DFT results

| compound | symmetry | theory | result |
|---|---|---|---|
| Rb2NaAlP2 | Ibam | r2SCAN+rVV10 | nearest-neighbour bond length d(Al–P) 2.44 Å; nearest-neighbour bond length d(Na–P) 2.87 Å; nearest-neighbour bond length d(Rb–P) 3.39 Å |
| At6 Ti1 V1 | P-31m, trigonal | r2SCAN+rVV10 | nearest-neighbour bond length d(Ti–At) 2.86 Å; nearest-neighbour bond length d(V–At) 2.88 Å |
| Ca1 Mg2 Sr6 | C2/m, monoclinic | r²SCAN | nearest-neighbour bond length d(Ca–Mg) 3.54 Å; nearest-neighbour bond length d(Sr–Mg) 3.73 Å |
| Ag1 S4 Y6 | Cmcm, orthorhombic | r²SCAN | nearest-neighbour bond length d(Y–S) 2.73 Å; nearest-neighbour bond length d(Ag–Y) 2.99 Å |
| Li4As2O7 | P-1 | r²SCAN | nearest-neighbour bond length d(As–O) 1.66 Å; nearest-neighbour bond length d(Li–O) 1.88 Å |
| Cd1 Mg3 Y4 | P4/mmm, tetragonal | r²SCAN | nearest-neighbour bond length d(Y–Cd) 3.25 Å; nearest-neighbour bond length d(Y–Mg) 3.28 Å |
| Ac1 K2 Sb1 Te4 | P2/m, monoclinic | r2SCAN+rVV10 | nearest-neighbour bond length d(Sb–Te) 3.13 Å; nearest-neighbour bond length d(Ac–Te) 3.30 Å; nearest-neighbour bond length d(K–Te) 3.45 Å |
| Ag2 Cs1 I3 | Pnma, orthorhombic | r2SCAN+rVV10 | nearest-neighbour bond length d(Ag–I) 2.81 Å; nearest-neighbour bond length d(Cs–I) 3.81 Å |
| C17H14Cl2O4 | P-1, triclinic | r2SCAN+rVV10 | nearest-neighbour bond length d(C–H) 1.08 Å; nearest-neighbour bond length d(C–O) 1.19 Å; shortest C–C distance 1.38 Å; nearest-neighbour bond length d(C–Cl) 1.75 Å |
| Fe2 Pd6 Zn1 | Fmmm, orthorhombic | r²SCAN | nearest-neighbour bond length d(Fe–Pd) 2.58 Å; nearest-neighbour bond length d(Pd–Zn) 2.59 Å |
| Ce2(C3H2O6)3·6H2O | R32 | r2SCAN+rVV10 | nearest-neighbour bond length d(H–O) 0.97 Å; nearest-neighbour bond length d(C–O) 1.25 Å; nearest-neighbour bond length d(Ce–O) 2.44 Å |
| Ra3 Te7 Th1 | Imm2, orthorhombic | r2SCAN+rVV10 | shortest Te–Te distance 2.77 Å; nearest-neighbour bond length d(Th–Te) 3.18 Å; nearest-neighbour bond length d(Ra–Te) 3.55 Å |